Rb2Mg(SeO4)2·6H2O [P2_1/c, #14] by r²SCAN + spin-orbit coupling → energy separation of the spin-split valence bands 0.00 meV, valence-band spin-splitting strength αv 0.00 eV Å, energy separation of the spin-split conduction bands 0.00 meV, spin-splitting parameter α of the conduction band 0.00 eV Å
BiSc2O [P4/nmm, #129] by DFT (r2SCAN) → ΔEf -2.00 eV atom⁻¹
La3CO2 [Immm, #71] by DFT (r2SCAN) → σ_abs/V for a small spherical nanoparticle in water at λ = 400–700 nm 20 μm²/μm³, σ_abs/V for a small spherical nanoparticle in water at λ = 700–1350 nm 20 μm²/μm³
InCo2La5 [Immm, #71] by DFT (r2SCAN) → calculated band gap 0.00 eV
TlAl3S5 [C2/m] by DFT (r2SCAN) → energy separation ΔE to the next valence band 0.18 eV
C6H10BF4N3O2 [P2_1, #4] by hybrid DFT (HSE06) → calculated min. direct gap 5.97 eV, calculated band gap with SOC 5.97 eV
ordered Zr2.5Ti0.5Au [P-4m2, #115] by DFT (r2SCAN) → ΔEf -0.36 eV atom⁻¹
Au8Ag2V [P-1, #2] by DFT (r2SCAN) → largest spin magnetic moment in an atom-centered sphere 2.43 Bohr magnetons
La8Sr [I4/mmm, #139] by DFT (r2SCAN) → ⟨q_Bader⟩(Sr) 0.98 e, ⟨q_Bader⟩(La) -0.12 e
Sr6Si2O [P21/c] by DFT (r2SCAN) → energy separation ΔE to the next valence band 0.00 eV
Mo2LaSrO8 [I-4, #82] by r²SCAN+U → elastic shear modulus 36.9 GPa, Young modulus 97.9 GPa, Poisson's ratio 0.33, density ρ 5.25 g/cm3, bulk modulus of elasticity 91.6 GPa, universal anisotropy index A^U 1.0
AlTlLi2Se4 [I-4, #82] by r²SCAN+rVV10 → elastic stiffness C11 49.0 GPa, elastic stiffness C12 27.2 GPa, elastic stiffness C13 32.6 GPa, elastic stiffness C33 51.5 GPa, elastic stiffness C44 23.7 GPa, elastic stiffness C66 19.2 GPa